First-principles data

| compound | space group | system | functional | result |
|---|---|---|---|---|
| MgZnO2 | P4/mmm | -1.5% biaxial strain in the (100) plane | revPBE+D3(BJ) | total energy per atom referenced to zero strain 4.861 meV per atom; mean in-plane normal stress in the tension-positive convention -5.442 GPa |
| HgInAlTe4 | I-4, tetragonal | +2.4% uniaxial strain parallel to [110] | PBEsol | total energy per atom referenced to zero strain 2.348 meV per atom; uniaxial normal stress (compression negative) 0.990 GPa |
| w-BN | - | (10-10) in-plane biaxial strain of +1.5% | LDA | total energy per atom referenced to zero strain 8.348 meV per atom; mean in-plane normal stress in the tension-positive convention 15.02 GPa |
| CoNi4Si10 | C2/m, monoclinic | (001) in-plane biaxial strain of -0.5% | MACE-MPA-0 (machine-learned potential) | total energy per atom referenced to zero strain 0.472 meV per atom; mean in-plane normal stress in the tension-positive convention -1.137 GPa |